Simulation summary

DFT (PBEsol) run on NiAu7 (#139) finished: formation energy = 0.03 eV/atom